r²SCAN gives the (100) orthorhombic Sr3SiCl2 surface (Immm) (12.2 Å film) an electron affinity of 2.00 eV.

HSE06 gives the (110) monoclinic PbSnSTe surface (P21/m) (11.0 Å film) an electron affinity of 3.31 eV.

r2SCAN+D3(BJ) predicts that the (11-20) trigonal ZnBi2O6 surface (P-31m) (8.2 Å film) has an electron affinity of 7.02 eV.

SCAN+rVV10 gives a sheet of ScGeBiTe4 (remark: doubtful) an electron affinity of 5.12 eV.

HSE06 predicts that the (11-20) trigonal KNaGe2As2 surface (P3m1) (7.6 Å film) has an electron affinity of 2.38 eV.

HSE06@PBE predicts that the (010) orthorhombic KCNS surface (9.9 Å film) has an electron affinity of 1.35 eV.

HSE06 gives the (111) surface of Ba2OsH6 (Fm-3m) (18.4 Å film) an electron affinity of 0.78 eV.

HSE06 gives the (11-20) trigonal CdHgTe2 surface (P3m1) (4.6 Å film) an electron affinity of 3.20 eV.

r²SCAN gives the (010) monoclinic Rb4Au2O surface (C2/m) (10.8 Å film) an electron affinity of 1.73 eV.

PBEsol predicts that the (100) tetragonal Be2SnSiP4 surface (I-4) (5.2 Å film) has an electron affinity of 4.63 eV.

HISS+SOC predicts that the (11-20) trigonal NaAg2TlSe2 surface (P-3m1) (11.1 Å film) has an electron affinity of 3.80 eV.

HSE06 gives the (110) tetragonal Sc2InAlN4 surface (P4/mmm) (4.4 Å film) an electron affinity of 2.92 eV.